| Formula | Case | Functional | Remark | Conduction-band offset from the electrode Fermi level (P away from the interface) [eV] | Electron barrier Φe at the interface with positive bound polarization charge [eV] | φBp at the interface where P points from the electrode into the film [eV] | Hole Schottky barrier height with polarization pointing toward the interface [eV] |
|---|---|---|---|---|---|---|---|
| short-circuited HfN(111)/ZrO2(001)/HfN(111) capacitor with a polar Pca2_1 film and Hf-terminated electrodes | 8 cation layers, rock-salt HfN strained to match the film, abrupt interfaces, single domain, polarization referenced to cubic fluorite | PBEsol on r²SCAN+rVV10 geometries | the same calculation in HSE06 missed its lab check; a band edge is near the Fermi level in r2SCAN+rVV10, so carriers may spill into the film | 0.77 | 0.18 | 3.09 | 3.68 |
| a shorted capacitor of tetragonal (P4mm) BaTiO3 (001) between SrO-ended SrRuO3(001) electrodes | 21 cation planes thick, ending in TiO2, cubic perovskite SrRuO3 strained to fit the film, abrupt single-domain model | spin-polarized r²SCAN+rVV10 on geometries relaxed without spin | the same calculation in HSE06 missed its lab check | 1.13 | 0.26 | 1.08 | 1.95 |
| a shorted capacitor of polar (Pca21) Hf0.5Zr0.5O2 (111) between Ru(0001) electrodes | 6 cation planes thick, ordered alloy, at -1% biaxial strain, hcp Ru strained to fit the film, abrupt single-domain model, polarization counted from cubic fluorite | PBEsol with a finer k-mesh on r²SCAN+rVV10 geometries | the same calculation in HSE06 missed its lab check | 1.55 | 1.75 | 2.49 | 2.29 |
| shorted parallel-plate capacitor made of (0001)-oriented WZ GaN and (101)-oriented, oxygen-terminated IrO2 electrodes | d = 8 cation planes, rutile IrO2 strained to be commensurate with the film, one domain | PBEsol with a finer k-mesh on r²SCAN+rVV10 geometries | the same calculation in HSE06 missed its lab check; the electrode is strained by up to 5.6%; an interface reacted; in GaN, electron barriers came out too high and hole barriers too low | 0.50 | 1.10 | 1.41 | 0.81 |
| a shorted capacitor of wurtzite AlN (0001) between N-ended VN(111) electrodes | 8 cation planes thick, rock-salt VN strained to fit the film, abrupt single-domain model | PBEsol on r²SCAN+rVV10 geometries | the same calculation in HSE06 missed its lab check; the electrode is strained by up to 5.6%; an electrode reconstructed | 3.02 | 3.50 | 1.22 | 0.74 |
| short-circuited TaN(111)/Hf0.5Zr0.5O2(001)/TaN(111) capacitor with a polar Pca2_1 film and Ta-terminated electrodes | 8 cation monolayers, chemically ordered, rocksalt TaN epitaxially strained to the ferroelectric, atomically sharp interfaces, monodomain, P referenced to the Fm-3m fluorite phase | PBEsol on r²SCAN+rVV10 geometries | the same calculation in HSE06 missed its lab check; an electrode reconstructed | 0.89 | 1.46 | 3.17 | 2.60 |
| short-circuited metal-ferroelectric-metal capacitor of P4mm BaTiO3(001) with LaO-terminated LaNiO3(001) as the metal | 17-cation-layer film, TiO2 termination, LaNiO3 (cubic perovskite) strained to the film lattice, abrupt monodomain model | r²SCAN+rVV10 | the same calculation in HSE06 missed its lab check; carriers spilled into the film in r2SCAN+rVV10, so barriers and fields reflect a pinned band edge, not the interface | 0.39 | -0.31 | 1.81 | 2.52 |
| parallel-plate capacitor of wurtzite-type Al0.67Sc0.33N(0001) with both Pt(111) plates grounded | 8 cation planes thick, ordered alloy with zigzag chains of the rarer cation, fcc Pt strained to fit the film, abrupt single-domain model, with Al in place of all the outermost cations at its top interface, polarized toward the top interface | PBEsol with a finer k-mesh on r²SCAN+rVV10 geometries | the same calculation in HSE06 missed its lab check | 1.42 | 1.58 | 1.33 | 1.17 |
| parallel-plate capacitor of wurtzite-type Al0.67Sc0.33N(0001) with both Al(111) plates grounded | 8 cation planes thick, ordered alloy with zigzag chains of the rarer cation, fcc Al strained to fit the film, abrupt single-domain model, with 1/3 F added for each outermost cation at its top interface, polarized toward the top interface | PBEsol with a finer k-mesh on r²SCAN+rVV10 geometries | the same calculation in HSE06 missed its lab check; an electrode reconstructed | 0.53 | 0.47 | 2.18 | 2.25 |
| (001)-oriented polar orthorhombic Hf0.5Zr0.5O2 (space group Pca2_1) between short-circuited (110)-oriented tungsten electrodes | 8 cation planes thick, ordered alloy, bcc W strained to fit the film, abrupt single-domain model, polarization counted from cubic fluorite, with W in place of all the outermost cations and 1 O added for each outermost cation at its top interface, polarized away from the top interface | LDA on r²SCAN+rVV10 geometries | the same calculation in HSE06 missed its lab check; the film became distorted at an interface | 1.95 | 1.66 | 2.08 | 2.36 |
| a shorted capacitor of polar (Pca21) Hf0.5Zr0.5O2 (001) between Pt(110) electrodes | 8 cation planes thick, ordered alloy, fcc Pt strained to fit the film, abrupt single-domain model, polarization counted from cubic fluorite | PBEsol on r²SCAN+rVV10 geometries | the same calculation in HSE06 missed its lab check; the electrode is strained by up to 5.7%; an electrode reconstructed | 2.29 | 2.74 | 1.76 | 1.30 |
| a shorted capacitor of wurtzite AlN (0001) between Ti-ended TiN(111) electrodes | 16 cation planes thick, rock-salt TiN strained to fit the film, abrupt single-domain model | r²SCAN+rVV10 | the same calculation in HSE06 missed its lab check; sensitive to spin | 2.12 | 2.49 | 2.82 | 2.44 |